rVV10 predicts that HfReSe3Te (#156) has a volume of 25.0 Å³/atom.
DFT (PBEsol) gives TiNb2Mn3 (#123) (+1.2% uniaxial strain along [001]) a largest spin moment on one atom of 0.000 μB, an energy relative to the unstrained cell of 1.937 meV/atom and a uniaxial stress, positive in tension of 4.173 GPa.
PET-OMat-S (machine-learned potential) gives Ti3Zr3VBi2 (P-62m) a shear modulus (Hill average) of 38.68 GPa, a Young's modulus (Hill average) of 101.8 GPa, an elastic constant C11 of 138.2 GPa, an elastic constant C12 of 72.11 GPa, an elastic constant C13 of 77.40 GPa and an elastic constant C33 of 107.8 GPa.
HSE06+D3 gives C26H10F2N4S2 (#2) (at 4 GPa) a longest distance from H to its first shell of neighbours of 1.081 Å and a change in volume of -16.93 %.
MACE-MPA-0 (machine-learned potential) predicts that CrTa4NbB6 (#10) has a volume of 11.6 Å³/atom.
hybrid DFT (HSE06) predicts that Y2CuZn4Ga3 (#115) (+2% biaxial strain in the (100) plane, other dimensions held) has a calculated band gap of 0.00 eV.
SevenNet-0 (machine-learned potential) gives Fe3Pt2PdNi6 (#25) a formation energy of -0.05 eV/atom.
DFT (r2SCAN) gives Sc4SnSiS2 (#119) a density of states within about 0.2 eV of the Fermi level of 0.189 states/eV per atom, a shear modulus (Hill average) of 49.42 GPa, a Young's modulus (Hill average) of 123.6 GPa, an elastic constant C11 of 187.2 GPa, an elastic constant C12 of 30.27 GPa and an elastic constant C13 of 28.65 GPa.
HSE06+D3(BJ) predicts that vanadium(III) bromide (VBr3) (#12) (spins ferromagnetic) has a magnetic moment of 0.50 μB/atom.
MACE-MPA-0 (machine-learned potential) predicts that MgPt6Ga (P4/mmm) has a lowest optical phonon at the zone centre (negative if imaginary) of 64.74 cm⁻¹.
DFT (r2SCAN) predicts that NiAsO2 (P1) (no spin) has a lattice constant a of 3.804 Å, a lattice constant b of 5.240 Å, a lattice constant c of 5.826 Å, a density of 5.467 g/cm³ and a mean distance to the nearest neighbour of 1.818 Å.
r2SCAN+D3(BJ) predicts that VZrS2Se2 (#12) has a magnetic moment of 0.18 μB/atom.